Computed values

* Al2GaN3 [P3m1]: revPBE (remark: doubtful: it includes the strain energy of another functional's geometry) E_form -0.94 eV/atom
* AlGaIn2O6 [R3]: PW91 (remark: doubtful: it includes the strain energy of another functional's geometry) E_form -1.97 eV/atom
* Pu2C3-type lutetium sesquicarbide: SCAN (remark: doubtful: it includes the strain energy of another functional's geometry) E_form -0.40 eV/atom
* Co2GdSn4 [Pnma]: PBE+U E_form -0.28 eV/atom
* ReAsBr [P-6m2]: r²SCAN (remark: doubtful: it includes the strain energy of another functional's geometry) E_form 0.40 eV/atom
* GeHfO6Zr [P3m1]: vdW-DF-cx (remark: doubtful: it includes the strain energy of another functional's geometry) E_form -2.81 eV/atom
* ordered Cd0.2Zn0.8Se [I-4m2]: SevenNet-0+D3(BJ) (machine-learned potential) E_form -0.65 eV/atom
* Al3As2Sb [P3m1]: LDA E_form -0.36 eV/atom
* MoSnTe4 [P3m1]: r²SCAN+rVV10 E_form -0.02 eV/atom
* ScSb5O12 [R-3m]: PBE (remark: doubtful: it includes the strain energy of another functional's geometry) E_form -1.32 eV/atom
* GaInO3 [C2/m]: SevenNet-l3i5 (machine-learned potential) E_form -1.62 eV/atom
* Cr2NiO6Pt [Cmmm]: PBE+U E_form -1.62 eV/atom